First-principles data

Task: estimate the SevenNet-0 (machine-learned potential) result for the (110) face of YScInN$_3$ in I4mm (4.7 Å film).
Answer: surface energy σ 0.81 J m-2